We ran r2SCAN+rVV10 on a gain peak (mostly the symmetric B-H stretch of BH2 bonded to two Ge) in the infrared difference spectrum (after less before, reacting groups only, field normal to the surface, 20 cm-1 line width) of the step BH3(g) → BH2* + H* (at the two atoms of one dimer (bare Ge and bare Ge)) on adsorbate-free Si(001)-(2x1) (2.4 nm² per periodic cell) (remark: not checked against measurements; the product may have lower forms) and found that its IR intensity gain per cell, expressed as a single line of equal peak height is 17 km/mol. We ran HSE06 ΔSCF on r2SCAN+rVV10 geometries on a Cl atom (bonded to Hf, and to Zn of the surface; one of 3 alike) of intact adsorbed HfCl4 on hydroxylated wurtzite ZnO(0001), with 5.6 bridging OH per nm² (coverage 0.92 per nm²) (remark: not checked against measurements; the slab has an unscreened polarization field; a bond of the surface opens) and found that its Cl 2p3/2 binding energy shift relative to Cl bonded to Hf in gas-phase HfCl4 is -3.72 eV. When a defect pair of Ga replacing Si and a K interstitial defect in quartz (silicon(IV) oxide) (P3_221) (charge +1, spin 1/2, about C1 symmetry, nucleus: Ga with 4 O at 1.75 to 1.93 Å, part of the defect, 1.93 Å from the atom with the most spin) is calculated with PBEsol on HSE06 geometries (remark: HSE06, which gave the structure, may spread the hole too far; the isotropic part lacks core polarization), the isotropic hf interaction constant a of ⁶⁹Ga is -60.0 MHz and the ⁶⁹Ga anisotropic hyperfine parameter b (A∥ = a + 2b) is -0.78 MHz. We ran PBE0-D3(BJ)/SMD//B3LYP-D4 on the wet-etch step hydrolysing the Si-H bond of SiH(GeH3)2-H (SiGe cluster model) with water and assisting NH3 (with 3 extra explicit water molecules and 1 M etchant, via an associative route) (remark: this method missed its lab check; no saddle was found, so a constrained structure stands in for it) and found that its ΔG of TS2 vs. separated reactants (Si–H cleavage, 25 °C) is 97.1 kJ mol⁻¹. We ran LDA on polar orthorhombic (Pca21) Hf0.5Zr0.5O2 with Al on 6.25% of the cation sites, Ti on 3.12% of the cation sites and compensating vacancies on 1.56% of the O sites (stress-free, one quasi-random Zr15Hf14Al2TiO63 cell) (remark: not checked against measurements) and found that its ⟨ε_∞⟩ is 5.28. When the ligand transfer F* + GeCl4 → Cl* + GeFCl3, which hands Cl to the added Al atom (originally bonded to 5 F) on α-AlF3(01-12) with one added AlF3 unit (1.92 nm² cell) is calculated with r2SCAN+rVV10, the ΔZPE of activation from the adsorbed state is -0.02 eV, the ZPE(TS) − ZPE(separated reactants) is 0.00 eV and the ZPVE correction to the adsorption energy before reaction is 0.02 eV. When the homogeneous gas reaction MoI4 + SiCl2 → Mo(SiCl2I)I3 (bond insertion) is calculated with ωB97M-V//ωB97X-D3(BJ) (remark: this method missed its lab check on transition metals' reaction enthalpies; the bond is only partly broken in the product), the enthalpy change of the reaction at 298 K is -112.3 kJ mol⁻¹, the molar Gibbs energy change on reaction at 100 °C and a pressure of 1 bar is -50.8 kJ mol⁻¹, the molar Gibbs energy change on reaction at 200 °C and a pressure of 1 bar is -33.4 kJ mol⁻¹, the molar Gibbs energy change on reaction at 300 °C and a pressure of 1 bar is -16.1 kJ mol⁻¹ and the molar Gibbs energy change on reaction at 400 °C and a pressure of 1 bar is 1.1 kJ mol⁻¹. When subsurface interstitial H under the stepped Ru(10-15) surface (the most weakly bound atom of an adsorbed layer of 9.9 H atoms/nm² (10 per cell), with the others left on the surface, most stable site 2.15 to 4.3 Å deep) is calculated with r2SCAN+rVV10 on rescaled rev-vdW-DF2 geometries (remark: the same calculation in rev-vdW-DF2 missed its lab check on pure metals), the relative energy (on-surface hydrogen taken as zero) is 0.77 eV. We ran r2SCAN on O-deficient site (V_O) with added H close to the a-ZrO2/a-Al2O3 interface (a-ZrO2 side of interface 1, d = 0.6 Å) (remark: one site in one model; the glass itself may hold the carrier; a nearby site is lower; a lower state of another sort isn't counted; the same calculation in HSE06 missed its lab check) and found that its (+1/0) charge transition level above the a-ZrO2 VBM is 3.70 eV. We ran LAK on r2SCAN geometries on an O atom (bonded to 2 In and 2 Ga; 3.17 Å from the defect) at an O vacancy (charge 0; the missing O was bonded to 3 Ga; nearest metals Ga at 1.6 Å, Ga at 1.7 Å, Ga at 2.3 Å, Ga at 2.9 Å and Ga at 3.1 Å) in amorphous In-Ga mixed oxide with a molar In-to-Ga ratio of 1:2 (remark: such values missed their lab check; a learned potential made the glass) and found that its ¹⁷O NMR quadrupolar coupling parameter C_Q is 1.97 MHz. We ran HSE06 on monoclinic (P21/c) Hf0.5Zr0.5O2 with N on 3.12% of the anion sites and F on 3.12% of the anion sites (stress-free, one quasi-random Hf16Zr16O60N2F2 cell) (remark: not checked against measurements) and found that its ⟨ε_∞⟩ is 4.42. We ran DD-PBE0 on HSE06 geometries on a defect pair of Be replacing Si and Cl replacing C in 4H-carborundum (4H polytype, charge 0, spin 1/2, on the hexagonal site of C and the quasi-cubic site of Si, about C1 symmetry, nucleus: Si with 3 C at 1.83 Å, 1 Cl at 2.50 Å and 3 Si at 2.63 to 2.65 Å, with the most spin) and found that its spin-up minus spin-down electron count in the atom's Voronoi cell is 0.304 electrons. When the metathesis reaction Sn(C2H5)(CH3)3 + Zn(C2H5)2 → Sn(C2H5)2(CH3)2 + Zn(C2H5)(CH3) in the gas phase is calculated with ωB97X-D3(BJ), the Δ_rS(298 K, 1 bar) is -3.9 J/(mol K) and the zero-point energy correction to the reaction enthalpy is -0.2 kJ mol⁻¹. When an F atom (bonded to 3 Mg of the surface; accepting an H bond from O) of reacted CF2 (split into CHFO (with OH from the slab, with no bond to the surface) and F (on Mg)) on hydroxylated (111) surface of MgO with a bridging OH coverage of 13.1 nm⁻² (surface coverage 1.09 nm⁻²) is calculated with r2SCAN ΔSCF on r2SCAN+rVV10 geometries (remark: not checked against measurements; other products may be lower), the F 1s binding energy shift relative to F bonded to C in gas-phase CF2 is -6.75 eV, the ΔBE_initial(F 1s) vs. F bonded to C in CF2(g) is -5.06 eV and the screening contribution to the F 1s binding energy shift with respect to F bound to C in gaseous CF2 is -1.69 eV. When a Ta interstitial defect in Al2SbAs (P-4m2) (chemically ordered alloy) is calculated with HSE06 (remark: a lower state may be missing; this method missed its lab check on levels), the PL FWHM (300 K, hole capture, initial charge +1) is 0.22 eV. When an In atom (bonded to 6 O; 3.44 Å from the defect) at an O vacancy holding one H (charge +1; as H on metal; the missing O was bonded to 3 In and 1 Zn; nearest metals In at 2.1 Å, In at 2.2 Å, In at 2.6 Å, Zn at 3.3 Å and In at 3.4 Å) in amorphous In-Zn mixed oxide with a molar In-to-Zn ratio of 5:1 is calculated with HSE06 on r2SCAN geometries (remark: such values missed their lab check, which had only other elements; a learned potential made the glass), the ¹¹⁵In nuclear quadrupole coupling constant (C_Q) is 282 MHz.